DFT results

ordered In₀.₅Al₀.₅P₀.₅Sb₀.₅ in R3m, No. 160, neutral In monovacancy, supercell size: 28 atoms by r2SCAN meta-GGA (remark: doubtful: the moment doesn't fit the electron count, so bands are partly filled on this k-mesh) → total magnetic moment per cell 1.75 μ_B, highest spin magnetic moment among all atomic sites 0.270 μ_B
SiO₂ in P6₃22, No. 182, Al-on-Si substitution, substituted fraction x = 1/12 by PBEsol+D3 → total magnetic moment per cell 1 μ_B
ZnPS3 in C2/m, Cl substituting for S (site 1 of 2), 1 in 18 by DFT-LDA (remark: doubtful: the moment doesn't fit the electron count, so bands are partly filled on this k-mesh) → total magnetic moment per cell 0.778 μ_B, highest spin magnetic moment among all atomic sites 0.269 μ_B
HfSSe in P3m1, No. 156, P-on-Se substitution (site 1 of 3), substituted fraction x = 1/12 by r2SCAN meta-GGA (remark: doubtful) → total magnetic moment per cell 0.333 μ_B, highest spin magnetic moment among all atomic sites 0.053 μ_B
Ga₆PAs₅ in P3m1, No. 156, neutral As monovacancy (site 5 of 5), supercell size: 36 atoms by r2SCAN+D3(BJ) (remark: doubtful: the moment doesn't fit the electron count, so bands are partly filled on this k-mesh) → total magnetic moment per cell 0.500 μ_B, highest spin magnetic moment among all atomic sites 0.052 μ_B
MgCdZnTe₃ in P3m1, No. 156, In-on-Zn substitution, substituted fraction x = 1/4 by r2SCAN meta-GGA (remark: doubtful: the moment doesn't fit the electron count, so bands are partly filled on this k-mesh) → total magnetic moment per cell 0.667 μ_B, highest spin magnetic moment among all atomic sites 0.148 μ_B
ordered CuGa₀.₅Al₀.₅S₂ in I4̄, No. 82, neutral Cu monovacancy (site 1 of 2), biaxial ε∥ = +2.25% on (001), 32 atoms/cell by DFT (PBE) (remark: doubtful) → total magnetic moment per cell 0.919 μ_B
B20 CoGe, neutral Ge monovacancy, supercell size: 32 atoms by DFT-LDA (remark: doubtful: the moment doesn't fit the electron count, so bands are partly filled on this k-mesh) → total magnetic moment per cell 3.062 μ_B, highest spin magnetic moment among all atomic sites 0.417 μ_B
Pb₃ZrTi₂O₉ in P4mm, No. 99, neutral Pb monovacancy (site 3 of 3), supercell size: 30 atoms by DFT (PBEsol) (remark: doubtful: the moment doesn't fit the electron count, so bands are partly filled on this k-mesh) → total magnetic moment per cell 0.787 μ_B, highest spin magnetic moment among all atomic sites 0.089 μ_B
ordered HfS₁.₅Se₀.₅ in P3m1, No. 156, neutral Se monovacancy, supercell size: 24 atoms by PBE+D3(BJ) (remark: doubtful: the moment doesn't fit the electron count, so bands are partly filled on this k-mesh) → total magnetic moment per cell 0.672 μ_B, highest spin magnetic moment among all atomic sites 0.048 μ_B
rock-salt LiF, Pd-on-Li substitution, substituted fraction x = 1/27 by r2SCAN meta-GGA → total magnetic moment per cell 1 μ_B, highest spin magnetic moment among all atomic sites 0.775 μ_B
anatase-type ZrO₂ in I4₁/amd, No. 141, neutral Zr monovacancy, supercell size: 30 atoms by revPBE → total magnetic moment per cell 4 μ_B, highest spin magnetic moment among all atomic sites 0.626 μ_B
Li₂NbAsO₆ in R3, No. 146, Sn-on-As substitution, substituted fraction x = 1/4 by AM05 → total magnetic moment per cell 1 μ_B, highest spin magnetic moment among all atomic sites 0.124 μ_B
MgGe₂O₅ in Pc, No. 7, N-on-O substitution (site 2 of 10), substituted fraction x = 1/20 by DFT (PBE) → total magnetic moment per cell 1 μ_B, highest spin magnetic moment among all atomic sites 0.539 μ_B
SrSiO3 in Pm-3m, Sb substituting for Si, 1 in 8 by r2SCAN+D4 → total magnetic moment per cell 0.926 μ_B, highest spin magnetic moment among all atomic sites 0.322 μ_B
ordered W₀.₅Mo₀.₅O₂ in P6̄m2, No. 187, neutral W monovacancy, supercell size: 24 atoms by DFT-LDA → total magnetic moment per cell 0.091 μ_B, highest spin magnetic moment among all atomic sites 0.021 μ_B
Ba₂LaNbO₆ in C2/m, No. 12, Cl-on-O substitution (5-fold site), 16.7% Cl doping by r2SCAN meta-GGA → total magnetic moment per cell 1 μ_B, highest spin magnetic moment among all atomic sites 0.642 μ_B
BiSb₃Se₃Te₃ in Cm, No. 8, Br-on-Se substitution (next to 6 Sb), substituted fraction x = 1/9 by PBEsol+D3 (remark: doubtful) → total magnetic moment per cell 0.018 μ_B, highest spin magnetic moment among all atomic sites 0.001 μ_B
ordered Hf₀.₅Ti₀.₅VO₄ in Cm, No. 8, neutral vanadium monovacancy (5-fold site), supercell size: 36 atoms by PBEsol+U → total magnetic moment per cell 0.999 μ_B, highest spin magnetic moment among all atomic sites 0.965 μ_B
Ge3N4 in I-43d, neutral N vacancy, 28-atom cell by PBE+D3(BJ) → total magnetic moment per cell 0.924 μ_B, highest spin magnetic moment among all atomic sites 0.103 μ_B
Al2PAs in Pm, Se substituting for As (site 2 of 3), 1 in 6 by HSE06 hybrid DFT (remark: doubtful) → total magnetic moment per cell 0.000 μ_B, highest spin magnetic moment among all atomic sites 0.000 μ_B
MgZnO2 in P4/mmm, N substituting for O (next to 4 Mg and 2 Zn), 1 in 16 by PW91 (remark: doubtful: the moment doesn't fit the electron count, so bands are partly filled on this k-mesh) → total magnetic moment per cell 0.566 μ_B, highest spin magnetic moment among all atomic sites 0.158 μ_B
wurtzite AlN, neutral interstitial N, biaxial ε∥ = -0.5% on (0001), 36 atoms/cell by PBEsol+D3 → total magnetic moment per cell 1 μ_B, highest spin magnetic moment among all atomic sites 0.586 μ_B
ordered Cs₀.₅Rb₀.₅Cl₀.₇₅Br₀.₂₅ in Pmm2, No. 25, neutral interstitial Rb, +0.8% biaxial strain in the (100) plane ({110} in the parent tetragonal cell), 32-atom supercell by r2SCAN meta-GGA (remark: doubtful: the moment doesn't fit the electron count, so bands are partly filled on this k-mesh) → total magnetic moment per cell 0.750 μ_B, highest spin magnetic moment among all atomic sites 0.041 μ_B